DFT results

crystal & case & functional & remark & 0 K bond dissociation energy [eV] \\
\hline
cleavage of the Hf(NCO)–NCO bond in gas-phase Hf(NCO)$_{2}$ & - & CCSD(T)//ωB97X-D3(BJ) & not checked against measurements & 5.40 \\
the gas-phase dissociation GeFI3 → GeFI2 + I & - & B2GP-PLYP-D3(BJ)//ωB97X-D3(BJ) & not checked against measurements & 2.44 \\
unimolecular decomposition of SnF$_{2}$Cl$_{2}$(g) to SnF$_{2}$Cl(g) and Cl(g) & - & ωB97M-V//ωB97X-D3(BJ) & not checked against measurements & 3.56 \\
gas-phase dissociation InMe2(OSiH3) → InMe(OSiH3) + CH3 & - & ωB97M-V//ωB97X-D3(BJ) & not checked against measurements & 2.68 \\
cleavage of the SeCl–SiH$_{3}$ bond in gas-phase Se(SiH$_{3}$)Cl & - & PBE0-D3(BJ)//ωB97X-D3(BJ) & not checked against measurements & 2.93 \\
the gas-phase dissociation RuF2(CO)2 → RuF2(CO) + CO & - & PBE0-D3(BJ)//ωB97X-D3(BJ) & not checked against measurements; a ground state's spin is unsure & 1.39 \\
unimolecular decomposition of ZrCl$_{3}$I(g) to ZrCl$_{3}$(g) and I(g) & - & B2GP-PLYP-D3(BJ)//ωB97X-D3(BJ) & not checked against measurements & 3.56 \\
gas-phase dissociation Rh(acac)(CO) → Rh(CO) + acac & acac: acetylacetonato & r2SCAN-D4//ωB97X-D3(BJ) & not checked against measurements & 3.69 \\
IrI3 → IrI2 + I (gas phase) & - & ωB97M-V//ωB97X-D3(BJ) & not checked against measurements; includes a large, rough spin-orbit shift; a ground state's spin is unsure & 1.20 \\
gas-phase dissociation AlCpCl2 → AlCpCl + Cl & - & CCSD(T)//ωB97X-D3(BJ) & not checked against measurements & 4.84 \\
the gas-phase dissociation MoOCl(OEt) → MoO(OEt) + Cl & - & ωB97M-V//ωB97X-D3(BJ) & not checked against measurements & 4.36 \\
the gas-phase dissociation W(CO)(NH3) → W(CO) + NH3 & - & CCSD(T)//ωB97X-D3(BJ) & not checked against measurements; a ground state's spin is unsure & 1.44 \\
unimolecular decomposition of NBr$_{2}$(g) to NBr(g) and Br(g) & - & B2GP-PLYP-D3(BJ)//ωB97X-D3(BJ) & not checked against measurements & 1.51 \\
gas-phase dissociation CH2=NH → CH2 + NH & parent molecule: methanimine & PBE0-D3(BJ)//ωB97X-D3(BJ) & not checked against measurements & 6.54 \\
gas-phase dissociation In(C5Me5)Me → In(C5Me5) + CH3 & - & B2GP-PLYP-D3(BJ)//ωB97X-D3(BJ) & not checked against measurements & 0.20 \\
gas-phase dissociation InCl2(NMe2) → InCl2 + NMe2 & - & PBE0-D3(BJ)//ωB97X-D3(BJ) & not checked against measurements & 2.20 \\
gas-phase dissociation Me2SO2 → CH3SO2CH2 + H & parent molecule: dimethyl sulfone & CCSD(T)//ωB97X-D3(BJ) & not checked against measurements & 4.44 \\
unimolecular decomposition of NiI$_{2}$(g) to NiI(g) and I(g) & - & r2SCAN-D4//ωB97X-D3(BJ) & not checked against measurements & 3.01 \\
gas-phase dissociation Mo(SiMe3)F5 → Mo(SiMe3)F4 + F & - & ωB97M-V//ωB97X-D3(BJ) & not checked against measurements; the neutral has a lower form & 3.63 \\
the gas-phase dissociation AuCl(C2H4) → AuCl + C2H4 & - & B2GP-PLYP-D3(BJ)//ωB97X-D3(BJ) & not checked against measurements & 2.19 \\
unimolecular decomposition of COF$_{2}$(g) to FCO(g) and F(g) & - & r2SCAN-D4//ωB97X-D3(BJ) & not checked against measurements & 5.15 \\
gas-phase dissociation CuCl(NMe3) → CuCl + NMe3 & - & r2SCAN-D4//ωB97X-D3(BJ) & not checked against measurements & 2.10 \\
the gas-phase dissociation AlEt → Al + C2H5 & - & CCSD(T)//ωB97X-D3(BJ) & not checked against measurements & 2.77 \\
the gas-phase dissociation Si(NMe2)4 → Si(NMe2)3 + NMe2 & - & ωB97M-V//ωB97X-D3(BJ) & not checked against measurements & 4.31 \\